Calculated properties

According to ωB97M-V without VV10//ωB97X-D3(BJ), gaseous SiBr(OMe) (name: bromo(methoxo)silicon) has a dipole moment of 1.86 D. According to PBEsol (partly with r2SCAN force constants) + T-matrix and Boltzmann transport, substitutional fluorine (F_C) in diamond (carbon) (defect charge +1, carrier-phonon scattering not included) (remark: the same calculation in r2SCAN missed its lab check on dopants that give free carriers; from a small supercell, whose images affect the defect strongly) has a threshold defect concentration (lowering the lattice thermal conductivity at 300 K by 10%) of 2.2e+18 cm⁻³ and a threshold defect concentration (lowering the lattice thermal conductivity at 300 K by 50%) of 3e+19 cm⁻³. At the HSE06 level, substitutional phosphorus (P_Ge) in diamond-cubic germanium [Fd-3m] (most stable geometry for each charge state) shows a change in formation energy at a hydrostatic volume change of -1.5% (charge +1, Fermi level at the valence band top) of -26 meV, a change in formation energy at a hydrostatic volume change of +1.5% (charge +1, Fermi level at the valence band top) of 25 meV, a change in formation energy at -2% biaxial strain in the (001) plane (charge +1, Fermi level at the valence band top) of 52 meV, a change in formation energy at +2% biaxial strain in the (001) plane (charge +1, Fermi level at the valence band top) of 217 meV, a change in formation energy at -1% strain under uniaxial stress along [110] (charge +1, Fermi level at the valence band top) of 57 meV and a change in formation energy at +1% strain under uniaxial stress along [110] (charge +1, Fermi level at the valence band top) of 54 meV. According to PBEsol ΔSCF on r2SCAN+rVV10 geometries, a surface Cu atom (bonded to H and 9 Cu; level with the adsorbate-free surface's top heavy atom; one of 2 alike) beside reacted H2 (split into 2 × H (on Cu)) on pristine Cu(111) (at a coverage of 1.14/nm²) (remark: other products may be lower) has a core-level Cu 2p3/2 binding energy (from the Fermi level, calibrated to one measured line) of 932.89 eV and a core-level Cu 2p3/2 binding-energy shift (relative to the substrate's own line) of 0.08 eV. According to ωB97M-V without VV10//ωB97X-D3(BJ), gaseous BHI2 (name: diiodoborane) has a dipole moment of 0.19 D. According to r2SCAN, an O atom (bonded to 3 Ga; 3.55 Å from the defect) at interstitial H (charge -1; as a hydroxyl; nearest metals Ga at 2.4 Å, In at 2.4 Å, Ga at 2.6 Å, Ga at 2.7 Å and Ga at 3.3 Å) in amorphous In-Ga-Zn oxide (In:Ga:Zn = 1:4:1) (remark: not checked against measurements; a learned potential made the glass; metals trap two of the electrons, and in HSE06 such forms are almost never as stable as charge +1; includes a lasting rearrangement of the glass; without the cell's charged background, about 0.2 eV higher per unit of positive charge; with the core hole its sign may differ) has an initial-state O 1s binding-energy shift (relative to its element's mean in the defect-free film) of -0.69 eV and an initial-state O 1s binding-energy shift (relative to the same atom without the defect) of -0.13 eV. At the r2SCAN+rVV10 level, polar orthorhombic (Pca21) ZrO2 with Ce on 6.25% of the cation sites ((001) film at +3% biaxial strain, one quasi-random Zr30Ce2O64 cell) shows a volume per cation site of 35.87 Å³, a mean polar displacement of the anions from their fluorite sites of 0.233 Å and a mean in-plane stress (positive if tensile) of 10.6 GPa. At the rev-vdW-DF2 level, the reaction cyclo[C(CH2CH3)CH2CH2CHCH]* → EtCpH* + H* on Ni-terminated δ-Ni2Si(100) (axes b < a < c) (EtCpH: 1-ethylcyclopentadiene) (remark: not checked against measurements) shows a reaction energy (each species adsorbed separately) of -0.28 eV. At the r2SCAN level, a substitutional fluorine impurity at the oxygen site adjacent to a missing oxygen atom (F_O–V_O) in zircon-type hafnium silicate (in the q = +1 charge state) shows a Bader charge of Si (one atom 0.9 Å from the defect's centre) of 1.84 e, a Bader charge of O (one atom 2.1 Å from the defect's centre) of -1.50 e, a Bader charge of O (one atom 2.2 Å from the defect's centre) of -1.48 e, a Bader charge of O (one atom 2.7 Å from the defect's centre) of -1.49 e, a Bader charge of O (one atom 2.8 Å from the defect's centre) of -1.48 e and a Bader charge of O (one atom 2.9 Å from the defect's centre) of -1.49 e. According to r2SCAN ΔSCF on r2SCAN+rVV10 geometries, an N atom (in FN; bonded to F, and to 3 Ru of the surface) of reacted NF3 (split into FN (on Ru) and 2 × F (on Ru)) on Ru(0001) slab with an ordered (2×2) overlayer of O adatoms in threefold hcp positions (¼ monolayer) (at a coverage of 0.99/nm²) (remark: its lab check passed, but had no case like this; other products may be lower) has a core-level N 1s binding energy (from the Fermi level, calibrated to one measured line) of 398.98 eV. At the HSE06-D3//r2SCAN+rVV10 level, SiH3 adsorbed on hydroxylated monoclinic HfO2(-111), with 2.3 terminal OH and 2.3 bridging OH per nm² (coverage 0.76 per nm², intact) (remark: not checked against measurements) shows an adsorption energy (negative if bound) of -1.22 eV. At the r2SCAN+rVV10 level, O3 on an isolated monolayer of WS2 (undissociated, 0.72 molecules/nm²) shows a net Bader charge on the adsorbate of -0.12 e and a vacuum level shift on adsorption of 0.15 eV. At the HSE06 level, B on Si's site next to a vacancy of O in Si2N2O [Cmc21] (charge 0, spin 1/2, about C1 symmetry, nucleus: N with 3 Si at 1.71 to 1.74 Å, 1.74 Å from the atom with the most spin) shows an isotropic ¹⁴N hyperfine coupling a of 30.7 MHz, an axial ¹⁴N hyperfine coupling b (A∥ = a + 2b) of 3.30 MHz, a quadrupole coupling eQVzz/h of ¹⁴N of -2.23 MHz, a field-gradient asymmetry η of 0.17, a net spin on the atom (in its Voronoi cell) of 0.068 electrons and a net s spin on the atom (in its PAW sphere) of 0.010 electrons. At the harmonic transition-state theory on rev-vdW-DF2 level, AlH3Cl(ads) → AlH2Cl(ads) + H(ads) on NiAl(110) with mixed Al/Ni termination (remark: this method missed its lab check on barriers) shows a log10 of the forward rate constant in s⁻¹ (200 °C) of 12.8, a log10 of the forward rate constant in s⁻¹ (300 °C) of 12.8, a log10 of the forward rate constant in s⁻¹ (400 °C) of 12.9 and a log10 of the backward rate constant in s⁻¹ (300 °C, per site at unit coverages) of 11.8. At the PBE0-D3(BJ)//ωB97X-D3(BJ) level, gaseous CrI2 (name: chromium diiodide) (remark: not checked against measurements; probably a little low, as the bonds to iodine come out too short) shows a vertical electron affinity of 2.64 eV. At the r2SCAN+rVV10 level, one Al atom on unsupported 1H-MoS2 monolayer with three S columns removed around a single ring (remark: this method missed its lab check) shows a binding energy (at its deepest site, against the free atom, positive if bound) of 4.14 eV, an energy relative to the free atom (at the transition state for passing through) of -3.01 eV, an energy relative to bulk Al (at its deepest site) of -0.41 eV, an energy relative to bulk Al (at the transition state for passing through) of 0.72 eV, an energy relative to an adatom on the pristine sheet (at its deepest site) of -2.57 eV and an energy relative to an adatom on the pristine sheet (at the transition state for passing through) of -1.44 eV.